Calculated properties

With RPA@PBEsol//r²SCAN+rVV10, we obtain for Cu4 cluster on H-terminated Si(111) (one H per top Si atom) (unreacted with the surface) (remark: rests on an intact structure that is metastable against reacting with the surface; not checked against measurements; its convergence wasn't tested) an energy of the heaped or upright form less the flat-lying form of 0.14 eV.